PbAl2Cl8 (C2/c)
functional: DFT-HSE06
theoretical band gap Eg: 5.33 eV

lithium radium phosphide Li3RaP2 (#12)
functional: DFT-HSE06
theoretical band gap Eg: 1.06 eV

thallium iridium fluoride TlIrF6 (#166)
functional: DFT-HSE06
theoretical band gap Eg: 1.60 eV

copper hafnium titanium sulfide CuHfTiS4 (#74)
functional: DFT-HSE06
theoretical band gap Eg: 0.50 eV